We ran DD-PBE0 on HSE06 geometries on Si on As's site next to a vacancy of As in zinc-blende GaAs (F-43m) (charge +1, spin 1/2, about Cs symmetry, nucleus: Ga with 3 As at 2.45 to 2.46 Å, with the most spin) (remark: this charge is never the stable one; the isotropic part lacks core polarization) and found that its ⁶⁹Ga isotropic hyperfine coupling is 659 MHz and its axial hyperfine coupling constant b of ⁶⁹Ga (with A∥ = a + 2b) is 64.1 MHz.

We ran r2SCAN on HSE06 geometries on a complex of germanium replacing gallium and manganese replacing gallium (Ge$_{\mathrm{Ga}}$–Mn$_{\mathrm{Ga}}$) in GaN (charge +1, spin 2, about C1 symmetry, nucleus: Ga with 4 N at 1.93 to 1.97 Å, 3.18 Å from the atom with the most spin) (remark: the isotropic part lacks core polarization; in a test radical the isotropic part was over 25% off the all-electron value) and found that its ⁶⁹Ga isotropic hyperfine coupling is 21.5 MHz and its axial hyperfine coupling constant b of ⁶⁹Ga (with A∥ = a + 2b) is 1.29 MHz.

When Sb on Ga's site in zinc-blende GaP (F-43m) (charge -1, spin 1/2, about C3v symmetry, nucleus: Ga with 4 P at 2.36 Å, 8.34 Å from the atom with the most spin, mean of 3 alike) is calculated with HSE06 (remark: the isotropic part lacks core polarization), the ⁶⁹Ga isotropic hyperfine coupling is 34.3 MHz and the axial hyperfine coupling constant b of ⁶⁹Ga (with A∥ = a + 2b) is 1.28 MHz.

When Be on Ga's site next to interstitial H in beta-Ga2O3 (C2/m) (charge +1, spin 1/2, on the Ga site with 4 O at a mean 1.84 Å, about C1 symmetry, nucleus: Ga with 4 O at 1.83 to 1.87 Å, 3.23 Å from the atom with the most spin) is calculated with r2SCAN on HSE06 geometries (remark: the isotropic part lacks core polarization; in a test radical the isotropic part was over 25% off the all-electron value), the ⁶⁹Ga isotropic hyperfine coupling is -32.7 MHz and the axial hyperfine coupling constant b of ⁶⁹Ga (with A∥ = a + 2b) is 0.76 MHz.

We ran HSE06 on Cl on C's site next to Ga on Si's site in 4H-SiC (P63mc) (4H polytype, charge +1, spin 1/2, on the hexagonal site of C and the hexagonal site of Si, about Cs symmetry, nucleus: Ga with 3 C at 1.93 Å and 1 Cl at 2.36 Å, part of the defect, 3.9 Å from the atom with the most spin) (remark: rough, as it's sensitive to the k-mesh; the isotropic part lacks core polarization) and found that its ⁶⁹Ga isotropic hyperfine coupling is 4.71 MHz and its axial hyperfine coupling constant b of ⁶⁹Ga (with A∥ = a + 2b) is 0.13 MHz.

When W on In's site next to interstitial F in InGaZnO4 (P2/m) (Ga and Zn ordered in rows, charge +1, spin 1/2, on the In site with 6 O at a mean 2.19 Å, about Cs symmetry, nucleus: Ga with 5 O at 1.86 to 2.09 Å, 3.64 Å from the atom with the most spin) is calculated with DD-PBE0 on HSE06 geometries (remark: sensitive to the k-mesh; the isotropic part lacks core polarization), the ⁶⁹Ga isotropic hyperfine coupling is 10.9 MHz and the axial hyperfine coupling constant b of ⁶⁹Ga (with A∥ = a + 2b) is 0.55 MHz.